Simulation summary

With r2SCAN meta-GGA, we obtain for an O atom (bonded to 2 In and 2 Ga; 3.40 Å from the defect) at an O vacancy (charge 0; the missing O was bonded to 3 In and 1 Ga; nearest metals In at 1.7 Å, In at 2.0 Å, Ga at 2.2 Å, In at 2.7 Å and Ga at 3.3 Å) in a-InGaO (In:Ga = 2:1) (remark: such values missed their lab check; a learned potential made the glass; includes a lasting rearrangement of the glass) a quadrupole coupling C_Q of ¹⁷O of -2.18 MHz and a field-gradient asymmetry η of 0.37.